Simulation summary

Sn solute at the Σ9(114)[11̄0] STGB in fcc Ir, most stable site, solute coverage of 1 atom per 1.25 nm²; DFT-r2SCAN; shortest Sn-Ir distance from the solute: 2.73 Å; Bader charge of the Sn solute: 1.09 e; Voronoi volume of the Sn solute: 17.1 Å³